When KScSn2O6 (Pmm2) (+1.5% isotropic strain within the (010) plane) is calculated with GLLB-SC, the electron effective mass m* is 0.37 m₀. We ran GGA-PBE on Sr2HfSnO6 (P4/mcc) and found that its electron effective mass m* is 0.46 m₀. When ordered MoSe0.25S1.75 (Cm) (+2.25% isotropic strain within the (001) plane) is calculated with GFN1-xTB (tight binding) (remark: doubtful: it relaxed to a cell whose proportions differ from the given one's by over 8%), the electron effective mass m* is 0.81 m₀. When AuCuI2 (P3m1) is calculated with WC, the electron effective mass m* is 0.09 m₀. When ordered Ge0.5Si0.5O2 (P63) (-1.5% isotropic strain within the (0001) plane) is calculated with GGA-PBE, the electron effective mass m* is 0.55 m₀. We ran rev-vdW-DF2 on ordered W0.25Mo0.75Te2 (Imm2) (+1% isotropic strain within the (010) plane) (remark: doubtful) and found that its electron effective mass m* is 0.51 m₀. We ran LAK on Sc2PbSnO6 (R-3) (remark: doubtful) and found that its electron effective mass m* is 1.36 m₀. We ran GGA-PBE on marcasite-type RuAs2 (+1% isotropic strain within the (001) plane) and found that its electron effective mass m* is 0.77 m₀. When Mg2PbSn2S5 (I4/mmm) (+2% biaxial strain in the (001) plane, other dimensions held) is calculated with GGA-PBE (remark: doubtful: the gap is so narrow that the bands may be inverted), the electron effective mass m* is 0.15 m₀. We ran rev-vdW-DF2 on PAsO4 (Pnma) (-2.4% isotropic strain within the (001) plane) and found that its electron effective mass m* is 1.12 m₀. When ordered MgSn0.5Ge0.5O2 (Cm) (-1% strain applied along the [100] axis) is calculated with rev-vdW-DF2 (remark: doubtful: the result may have an error that comes from the set-up or the analysis), the electron effective mass m* is 1.77 m₀. When MgCoO2 (Pmn21) is calculated with GGA-PBE (remark: doubtful: the gap is so narrow that the bands may be inverted), the electron effective mass m* is 0.27 m₀. We ran GGA-PBE on NaMgBO3 (C2/c) and found that its electron effective mass m* is 0.46 m₀. When rutile HfO2 (P42/mnm) is calculated with GGA-PBEsol, the electron effective mass m* is 0.73 m₀. We ran GGA-PBEsol on ordered YAl0.5In0.5N2 (R3m) and found that its electron effective mass m* is 0.36 m₀. When K2TeBr3I3 (R3m) is calculated with GGA-PBEsol (remark: doubtful), the electron effective mass m* is 0.30 m₀.